With DD-PBE0 on HSE06 geometries, we obtain for interstitial O in HfO2 (space group Pca21) (charge +1, spin 1/2, about C1 symmetry, nucleus: Hf with 7 O at 2.03 to 2.25 Å, 4.56 Å from the atom with the most spin) (remark: this charge is never the stable one; the electron may be partly the host's own; the isotropic part lacks core polarization) an isotropic component of the ¹⁷⁷Hf hyperfine tensor of 5.38 MHz and a ¹⁷⁷Hf dipolar HFC A_dip (A∥ = A_iso + 2A_dip) of 0.91 MHz.